Calculated properties

- K3PtF7 [P4/mbm]: r²SCAN cohesive energy with spin-orbit coupling 3.73 eV/atom